Calculated properties

When orthorhombic CsRbMnO2 [P212121] is calculated with PBE+U, the maximum local spin moment is 4.430 Bohr magnetons.
We ran HSE03 on a 2D sheet of HfVSe2Te2 and found that its maximum local spin moment is 1.849 Bohr magnetons.